DFT results

Formula; Symmetry; Functional; E_f [eV per atom]; lab value
BeB2C2; Pmmn; r²SCAN; -0.1; -
gallium suboxide; Pca2_1; r²SCAN; -1.1; Ga2O (phase not stated): formation enthalpy -85 kcal/mol (298 K)
Y2ZnRuO6; P2_12_12_1; r²SCAN; -2.6; -
Mo8O21; R-3m; r2SCAN+U; -1.9; -
Mg19SbCN9S2; P6_3/mmc; r²SCAN; -0.9; -
Fe2Cr2O9; P-1; r2SCAN+U+rVV10; -1.6; -
Hf6AlP2; C2/c; r2SCAN+rVV10; -0.9; -
Sr2NiGa5Si; Cmcm; r²SCAN; -0.5; -
AlNbO4; P2/c; r²SCAN; -3.1; -
LaCu2InO5; P2_1/m; r²SCAN; -1.8; -
Mn2Fe2OsF15; C2/c; r2SCAN+U; -2.5; -
Cs5CI4; P-1; r²SCAN; -1.4; -
Th3SbAs3; P-4; r2SCAN+rVV10; -1.4; -
YSi2N3; P2_1/c; r²SCAN; -1.4; -
HfMnSn2; Cm; r²SCAN; -0.2; -
γ′-TiNi3; -; r²SCAN; -0.4; TiNi3 (P63/mmc): formation enthalpy -140.16 kJ/mol (298 K)
RuHg3Sn; R-3m; r2SCAN+rVV10; 0.0; -
Co2GaB; P-6m2; r²SCAN; -0.1; -
SrCr3Si; P2_1/m; r²SCAN; -0.1; -
BaSrTiF6; P4/nmm; r2SCAN+U; -3.8; -
CoCu2GeAs3; P2_1/c; r2SCAN+rVV10; -0.1; -
Ni2Pd16B3; C2/m; r²SCAN; -0.2; -
Cu3BeO4; P4_2/mmc; HSE; -1.2; -
BaFeTe3; P-1; r²SCAN; -0.9; -